Computed values

crystal & system & method & remark & result \\
\hline
outward H diffusion at stepped Ru(10-15) & H overlayer of areal density 9.9 nm⁻² (10 atoms per cell), most weakly held atom rising from its optimal site 2.15 to 4.3 Å beneath the surface to its optimal site no more than 2.15 Å beneath it, remainder left adsorbed & RPBE on rescaled rev-vdW-DF2 geometries & not checked against measurements & effective barrier for the overall process, ZPE not included 0.67 eV \\
hydroxylated bixbyite In2O3(111) (3.4 bridging OH nm⁻²) & reaction O-H* + InEt2(hmds) → O-InEt2* + SiMe3(NHSiMe3) (first ligand exchange; hmds = bis(trimethylsilyl)amido), 1.78 nm² supercell & HSE06-D3(BJ)//r2SCAN+rVV10 & r2SCAN+rVV10 missed its lab check on barriers; the path ends above the lowest product, and the step's own rise may be far lower & overall kinetic barrier for reaction and desorption (largest cumulative climb between any state and a later one) 2.10 eV \\